Calculated properties

the protonolysis reaction VOCl₃(g) + HCOOH(g) → VO(HCOO)Cl₂(g) + HCl(g) was studied in transition-state theory with Eckart tunneling on CCSD(T)//ωB97X-D3(BJ) (remark: the same calculation in ωB97M-V missed its lab check on rates; its basis overbinds saddles with such heavy atoms, so the barrier is probably too low), where its log10 of the high-pressure-limit rate constant (cm³ molecule⁻¹ s⁻¹) at 100 °C equals -19.3, its log10 of the high-pressure-limit rate constant (cm³ molecule⁻¹ s⁻¹) at 200 °C equals -18.3, its log10 of the high-pressure-limit rate constant (cm³ molecule⁻¹ s⁻¹) at 300 °C equals -17.6 and its log10 of the high-pressure-limit rate constant (cm³ molecule⁻¹ s⁻¹) at 400 °C equals -17.1.

Within transition-state theory with Eckart tunneling on CCSD(T)//ωB97X-D3(BJ), the gas-phase ligand exchange ZrF4 + SiH2I2 → ZrF3I + SiH2FI (remark: not checked against measurements; its basis overbinds saddles with such heavy atoms, so the barrier is probably too low) is found to have a log10 of the high-pressure-limit rate constant (cm³ molecule⁻¹ s⁻¹) at 100 °C of -19.7, a log10 of the high-pressure-limit rate constant (cm³ molecule⁻¹ s⁻¹) at 200 °C of -18.6, a log10 of the high-pressure-limit rate constant (cm³ molecule⁻¹ s⁻¹) at 300 °C of -17.9 and a log10 of the high-pressure-limit rate constant (cm³ molecule⁻¹ s⁻¹) at 400 °C of -17.3.

the gas-phase addition MoO2Cl2 + SiH3N(CH3)2 → MoO(N(CH3)2)(SiH3O)Cl2 was studied in transition-state theory with Eckart tunneling on ωB97M-V//ωB97X-D3(BJ) (remark: not checked against measurements; may be far slower at low pressure), where its log10 of the high-pressure-limit rate constant (cm³ molecule⁻¹ s⁻¹) at 100 °C equals -19.0, its log10 of the high-pressure-limit rate constant (cm³ molecule⁻¹ s⁻¹) at 200 °C equals -18.5, its log10 of the high-pressure-limit rate constant (cm³ molecule⁻¹ s⁻¹) at 300 °C equals -18.1 and its log10 of the high-pressure-limit rate constant (cm³ molecule⁻¹ s⁻¹) at 400 °C equals -17.8.

the gas-phase protolysis Sc(acac)3 + HI → Sc(acac)2I + Hacac (Hacac: acetylacetone (enol), acac: acetylacetonate) was studied in transition-state theory with Eckart tunneling on ωB97M-V//ωB97X-D3(BJ) (remark: this method missed its lab check on rates; overstated, as the saddle lies below the reactants), where its log10 of the high-pressure-limit rate constant (cm³ molecule⁻¹ s⁻¹) at 100 °C equals -15.0, its log10 of the high-pressure-limit rate constant (cm³ molecule⁻¹ s⁻¹) at 200 °C equals -14.9, its log10 of the high-pressure-limit rate constant (cm³ molecule⁻¹ s⁻¹) at 300 °C equals -14.9 and its log10 of the high-pressure-limit rate constant (cm³ molecule⁻¹ s⁻¹) at 400 °C equals -14.8.

Within transition-state theory with Eckart tunneling on PW6B95-D3(BJ)//ωB97X-D3(BJ), the protonolysis reaction SiF₄(g) + (CH₃)₂NNH₂(g) → SiF₃NHN(CH₃)₂(g) + HF(g) (remark: the same calculation in ωB97M-V missed its lab check on rates) is found to have a log10 of the high-pressure-limit rate constant (cm³ molecule⁻¹ s⁻¹) at 100 °C of -29.2, a log10 of the high-pressure-limit rate constant (cm³ molecule⁻¹ s⁻¹) at 200 °C of -26.1, a log10 of the high-pressure-limit rate constant (cm³ molecule⁻¹ s⁻¹) at 300 °C of -24.1 and a log10 of the high-pressure-limit rate constant (cm³ molecule⁻¹ s⁻¹) at 400 °C of -22.6.

Within transition-state theory with Eckart tunneling on ωB97M-V//ωB97X-D3(BJ), the protonolysis reaction Ga(C₂H₅)₂Cl(g) + HCl(g) → Ga(C₂H₅)Cl₂(g) + C₂H₆(g) (remark: this method missed its lab check on rates) is found to have a log10 of the high-pressure-limit rate constant (cm³ molecule⁻¹ s⁻¹) at 100 °C of -18.4, a log10 of the high-pressure-limit rate constant (cm³ molecule⁻¹ s⁻¹) at 200 °C of -17.4, a log10 of the high-pressure-limit rate constant (cm³ molecule⁻¹ s⁻¹) at 300 °C of -16.6 and a log10 of the high-pressure-limit rate constant (cm³ molecule⁻¹ s⁻¹) at 400 °C of -16.1.

the gas-phase protolysis Mo(CH2CHCH2)Cp(CO)2 + HBr → MoCpBr(CO)2 + CH3CHCH2 was studied in transition-state theory with Eckart tunneling on PBE0-D3(BJ)//ωB97X-D3(BJ) (remark: the same calculation in ωB97M-V missed its lab check on rates), where its log10 of the high-pressure-limit rate constant (cm³ molecule⁻¹ s⁻¹) at 100 °C equals -20.6, its log10 of the high-pressure-limit rate constant (cm³ molecule⁻¹ s⁻¹) at 200 °C equals -19.1, its log10 of the high-pressure-limit rate constant (cm³ molecule⁻¹ s⁻¹) at 300 °C equals -18.1 and its log10 of the high-pressure-limit rate constant (cm³ molecule⁻¹ s⁻¹) at 400 °C equals -17.4.